First-principles data

CaMgInSn (Pmmm)
functional: DFT (r2SCAN)
real part of the dielectric constant at a wavelength of 633 nm: -17
imaginary part of the dielectric function at 633 nm: 17

Ca5PdAg2 (Pbam)
functional: DFT (r2SCAN)
CIE L*: 85
a* value: 3
b* coordinate in CIELAB colour space: 8
CIELAB chroma C*: 9

Fr2YCuCl6 (Fm-3m)
functional: r2SCAN+rVV10 shifted to the HSE06 gap
refractive index n (λ → ∞): 1.80
high-frequency relative permittivity: 3.24
RI at 589 nm: 1.83
Abbe number (νd): 38
direct absorption edge (α = 1 μm⁻¹): 4.60 eV
calculated absorption edge offset above Eg: 0.15 eV

EuTiF6 (Fm-3m)
functional: r2SCAN shifted to the HSE06 gap
refractive index n (λ → ∞): 2.63
high-frequency relative permittivity: 6.93
RI at 589 nm: 0.97
direct absorption edge (α = 1 μm⁻¹): 0.82 eV
calculated absorption edge offset above Eg: 0.00 eV
direct absorption edge (α = 10 μm⁻¹): 0.83 eV

TlAlO2 (R32)
functional: DFT (r2SCAN)
energy spacing of the two uppermost valence bands: 0.83 eV

Rb2GaBS4 (Fddd)
functional: r2SCAN+rVV10
electric field gradient Vzz at Rb: -3.14 ×10²¹ V/m²
asymmetry parameter of the electric field gradient at Rb: 0.88
magnitude of CQ(Rb): 10.1 MHz
frequency of the uppermost Rb NQR line: 5.69 MHz
electric field gradient Vzz at Ga: -3.15 ×10²¹ V/m²
asymmetry parameter of the electric field gradient at Ga: 0.12

Fe2VO3(PO4) (Cm)
functional: r2SCAN+U
E_f: -2.16 eV/atom

Ca5PoSe4 (I4/m)
functional: r2SCAN+rVV10
effective mass of electrons: 0.40 m_e

Y2Rh (C2/m)
functional: DFT (r2SCAN)
Y–Rh nearest-neighbor distance: 2.78 Å

Ir2ZnGe (P4/mmm)
functional: DFT (r2SCAN)
CIE L*: 75
a* value: 1
b* coordinate in CIELAB colour space: 0.00
CIELAB chroma C*: 1

C12H8F2N2 (P2_1/c)
functional: r2SCAN+rVV10 shifted to the HSE06 gap
refractive index at 589 nm for light polarized along b: 1.58
refractive index (589 nm, 35° from c): 1.85
refractive index at 589 nm for light polarized at 29° to a: 2.55

WFeB (P-62m)
functional: DFT (r2SCAN)
electric field gradient Vzz at W: 10.9 ×10²¹ V/m²
asymmetry parameter of the electric field gradient at W: 0.07
electric field gradient Vzz at Fe: 2.26 ×10²¹ V/m²
asymmetry parameter of the electric field gradient at Fe: 0.58

Y5Rh15B4 (P4/mmm)
functional: DFT (r2SCAN)
ħω_p: 3.07 eV
r.m.s. Fermi speed: 2.72 ×10⁵ m/s
ρλ: 15.4 ×10⁻¹⁶ Ω m²
minimum unscreened plasma frequency: 2.13 eV
largest intraband plasma frequency: 3.44 eV
ρ0λ along the best axis: 12.1 ×10⁻¹⁶ Ω m²

C9H25IN3NaO (C2/m)
functional: r2SCAN+rVV10
average volume of sodium atoms by Bader partitioning: 9.2 Å3
average volume of carbon atoms by Bader partitioning: 8.4 Å3
average volume of oxygen atoms by Bader partitioning: 21.4 Å3
average volume of nitrogen atoms by Bader partitioning: 11.0 Å3
average volume of hydrogen atoms by Bader partitioning: 6.6 Å3
average volume of iodine atoms by Bader partitioning: 52.8 Å3

MnPt8Al2 (C2/m)
functional: DFT (r2SCAN)
max. atomic-sphere spin moment ms: 4.03 μ_B

YScO3 (R-3)
functional: DFT (r2SCAN)
me* (DOS): 5.5 m_e
Nc at 300 K: 3.2e+20 cm^-3
ΔE to next CB: 0.02 eV
hole effective mass mp*: 3.3 m_e
mh* (DOS): 15 m_e
effective density of states for holes at T = 300 K: 1.4e+21 cm^-3

Tl2HgPtBr6 (Fm-3m)
functional: r2SCAN+rVV10
Pt–Br nearest-neighbor distance: 2.52 Å
Hg–Br nearest-neighbor distance: 2.84 Å
Tl–Br nearest-neighbor distance: 3.79 Å

Ta9VO25 (I-4)
functional: GW (G₀W₀@r2SCAN)
calculated lowest direct bandgap: 4.62 eV
QP weight at the VBM: 0.74
Z(CBM): 0.77
calculated band-gap energy (incl. SOC): 4.40 eV
calculated minimum vertical band gap in the presence of SOC: 4.61 eV

RbLaTiSe4 (P2_1/m)
functional: r2SCAN+rVV10
occupied Ti 3d band center relative to the valence band maximum: -1.77 eV
4p-projected electron count per Se site in the occupied bands: 4.7
occupied Se 4p band center relative to the valence band maximum: -1.66 eV

Zr3TiIn (Cmcm)
functional: DFT (r2SCAN)
Zr–Ti nearest-neighbor distance: 2.99 Å
Zr–In nearest-neighbor distance: 3.06 Å

Ra2GaGeN (P2_1/m)
functional: hybrid DFT (HSE06)
calculated energy band gap: 0.47 eV

La3Al2 (Immm)
functional: DFT (r2SCAN)
remark: metallic, and in good metals electrons carry most of the heat
K/μ: 1.75
longitudinal sound velocity: 3.93 km s⁻¹
transverse wave speed cT: 2.24 km s⁻¹
vm: 2.49 km s⁻¹
ΘD: 240 K
minimum lattice thermal conductivity κ_min: 0.49 W/m·K

DyIBr2 (C2/m)
functional: r2SCAN+rVV10
E_f: -1.96 eV/atom

beta-LiPb
functional: DFT (r2SCAN)
remark: metallic, and in good metals electrons carry most of the heat
K/μ: 3.29
longitudinal sound velocity: 2.49 km s⁻¹
transverse wave speed cT: 1.16 km s⁻¹
vm: 1.31 km s⁻¹
ΘD: 138 K
minimum lattice thermal conductivity κ_min: 0.34 W/m·K

MgRh2Sn2 (P4/mbm), 119Sn Mössbauer spectrum
functional: DFT (r2SCAN)
Sn isomer shift relative to CaSnO3 or SnO2: 1.48 mm/s
quadrupole splitting (QS) at the Sn site: -0.60 mm/s
electric field gradient Vzz at Sn: 6.81 ×10²¹ V/m²
asymmetry parameter of the electric field gradient at Sn: 0.62

Mo6FeRh3N2 (P2_1)
functional: DFT (r2SCAN)
V/N: 12.9 Å3/atom

NaPbMoF6 (P-31c)
functional: hybrid DFT (HSE06)
calculated energy band gap: 3.84 eV

RbMg4As2P (P4/mmm)
functional: r2SCAN+rVV10
energy spacing of the two uppermost valence bands: 0.10 eV

Cs3Ce2US6 (C2/m)
functional: r2SCAN+rVV10
net magnetization: 0.16 T

orthorhombic potassium perchlorate
functional: DFT (r2SCAN)
C44: 6.2 GPa
C55: 12.2 GPa
C66: 11.8 GPa

MnCo3Si4 (R3)
functional: DFT (r2SCAN)
site-resolved magnetic moment (Mn): 0.49 μ_B
site-resolved magnetic moment (Co): 0.60 μ_B

Y6Sn2BiTe3 (C2/m)
functional: r2SCAN+rVV10
electric field gradient Vzz at Sn: 1.30 ×10²¹ V/m²
asymmetry parameter of the electric field gradient at Sn: 0.04
electric field gradient Vzz at Bi: 4.17 ×10²¹ V/m²
asymmetry parameter of the electric field gradient at Bi: 0.14
magnitude of CQ(Bi): 42.5 MHz
frequency of the uppermost Bi NQR line: 7.08 MHz